[BEEF-vdW] trigonal ordered Cd0.25Zn0.75S0.625Te0.375 [#156], Cu_{Zn} (site 5 of 6), 1 of 18 replaced (remark: doubtful: it includes the strain energy of another functional's geometry): substitutional energy = 0.85 eV
[LDA] WC-type MoC, Ca_{Mo}, 1 of 18 replaced (remark: doubtful: it includes the strain energy of another functional's geometry): substitutional energy = 5.33 eV
[vdW-DF-C09] tetragonal LiCu2TaSe4 (lithium copper tantalum selenide) [#111], W_{Ta}, 1 of 4 replaced (remark: doubtful: it includes the strain energy of another functional's geometry): substitutional energy = 2.50 eV
[PBEsol] triclinic Ag2Cr2O7 (silver chromium oxide) [#2], W_{Cr} (site 1 of 2), 1 of 8 replaced (remark: doubtful: the cells may differ in a second way, such as a distortion that only some of them made, so their differences needn't come from the stated change): substitutional energy = -0.92 eV
[MACE-MPA-0 (machine-learned potential)] monoclinic La-Pt-Zn compound La3Pt2Zn4 [#12], Cu_{Pt}, 1 of 6 replaced: substitutional energy = 1.80 eV
[PBEsol] rhombohedral Ba-Rh-Cu compound Ba2RhCu2 [#166], Fe_{Cu}, 1 of 14 replaced: substitutional energy = 0.48 eV
[PBEsol] rhombohedral LiBiO3 (lithium bismuth oxide) [#161], W_{Bi}, 1 of 8 replaced (remark: doubtful: two programs disagree under PBEsol): substitutional energy = -5.54 eV
[r²SCAN+rVV10] Cr3C2 [Cmcm], Cu substituting for Cr (site 1 of 2), 1 in 18: substitutional energy = 1.89 eV
[HSE06] tetragonal Nb-V-W compound Nb2VW [#123], Fe_{V}, 1 of 8 replaced (remark: not the ground state; doubtful): substitutional energy = 0.75 eV
[r²SCAN+rVV10+SOC] A15 Cr3Ir, Ti_{Ir}, 1 of 8 replaced: substitutional energy = 0.43 eV
[PBEsol] tetragonal TiCu6GeSe8 [#119], P_{Se} (next to 3 Cu and 1 Ti), 1 of 16 replaced: substitutional energy = 1.14 eV
[r2SCAN] Pt4GaSi [P4/mmm], Zn substituting for Ga, 1 in 4: substitutional energy = 0.60 eV